With PBE+D3(BJ), we obtain for NbW3Se8 (space group Imm2) (at 2 GPa) a volume per atom of 19.4 Å³/atom.